With DFT-r2SCAN, we obtain for trigonal RbHgScF6 [P312] (uniaxial strain ε = +2.4% along [11-20]) a volume of 19 Å³ per atom.
Calculations on monoclinic Sr2PdPtH8 [C2/m] with MACE-MPA-0 (machine-learned potential) yield a volume of 13 Å³ per atom.